First-principles data

GaKSiO4 in #173 / SCAN / formation enthalpy: -2.60 eV/atom
BiSb3SeTe5, two-dimensional structure / PET-OMAD-S (machine-learned potential) (remark: without LO-TO splitting) / ω_max(Γ): 178 cm^-1
NaLaTi2O6 in Pmm2, at 7.5 GPa / PBE (remark: doubtful) / directionally averaged hole effective mass (harmonic mean): 1.161 m0
ordered Hf0.5Zr0.5O2 in #7, +2.25% uniaxial strain along [001] / PBEsol / me*: 1.70 m0